When HgSe2Zn (Pmn21, #31) is calculated with PBEsol+D3(BJ), the energy of formation is -0.32 eV per atom.

When As2PSr3 (P-62m, #189) is calculated with GGA-PBEsol, the energy of formation is -1.08 eV per atom.

We ran SevenNet-0 (machine-learned potential) on Ir5MgSc6 (Immm, #71) and found that its energy of formation is -0.95 eV per atom.

When Al3NiPt2 (R3m, #160) is calculated with r²SCAN, the energy of formation is -0.71 eV per atom.

When NbRu3 (I4/mmm, #139) is calculated with optB88-vdW (remark: doubtful: it includes the strain energy of another functional's geometry), the energy of formation is -0.07 eV per atom.

When Ga2Sc2Zr (P4/mbm, #127) is calculated with PET-OMAD-S (machine-learned potential), the energy of formation is -0.52 eV per atom.

When Ba2Sr3Ca4 (C2/m) is calculated with r²SCAN, the energy of formation is 0.03 eV per atom.

When Ba2Li2S5Th (C2/m, #12) is calculated with r²SCAN, the energy of formation is -2.17 eV per atom.

We ran r2SCAN-L on CdHg6S2SeTe4 (Cm, #8) (remark: doubtful: it includes the strain energy of another functional's geometry) and found that its energy of formation is -0.20 eV per atom.

We ran LAK on Ga3La2N6Y (C2, #5) (remark: doubtful: it includes the strain energy of another functional's geometry) and found that its energy of formation is -1.10 eV per atom.

When Ge3Sn (Pmm2, #25) is calculated with r²SCAN, the energy of formation is 0.06 eV per atom.

When Ba2HN (P-3m1, #164) is calculated with SCAN (remark: doubtful: it includes the strain energy of another functional's geometry), the energy of formation is -0.71 eV per atom.

When Co5Pd3 (P3m1, #156) is calculated with DFT-LDA (remark: doubtful: it includes the strain energy of another functional's geometry), the energy of formation is 0.11 eV per atom.

We ran r²SCAN on AgCo4MnTe2Se6 (R3m) and found that its energy of formation is -0.34 eV per atom.

We ran PET-MAD-S 1.6+D3(BJ) (machine-learned potential) on a 2D sheet of Al2Mg2S3Te2 (P-3m1, #164) (1L nanosheet) and found that its energy of formation is -1.20 eV per atom.

We ran r2SCAN+SOC on Al2Si2Yb (P-3m1, #164) (remark: doubtful: it includes the strain energy of another functional's geometry) and found that its energy of formation is -0.41 eV per atom.

When Pt4Rh3Ru2 (C2/m, #12) is calculated with HSE (remark: doubtful: it includes the strain energy of another functional's geometry), the energy of formation is -0.02 eV per atom.

When BiIn (P-6m2, #187) is calculated with GGA-PBEsol, the energy of formation is 0.04 eV per atom.

We ran PET-OMat-S+D3(BJ) (machine-learned potential) on a 2D sheet of Br6NaTa (C2/m, #12) (1L nanosheet) and found that its energy of formation is -1.26 eV per atom.

When MoRu2Si3Zr3 (Amm2, #38) is calculated with r²SCAN, the energy of formation is -0.93 eV per atom.

When BiSSbSe2 (P2/m, #10) is calculated with MS1 (remark: doubtful: it includes the strain energy of another functional's geometry), the energy of formation is -0.25 eV per atom.

When Cs2ZnSnTe4 (I-42m) is calculated with HSE, the energy of formation is -0.77 eV per atom.

When RhV (Cmmm, #65) is calculated with GGA-PBEsol, the energy of formation is -0.40 eV per atom.

We ran SOGGA on Pd2ScTi (P4/mmm, #123) (remark: doubtful: it includes the strain energy of another functional's geometry) and found that its energy of formation is -0.64 eV per atom.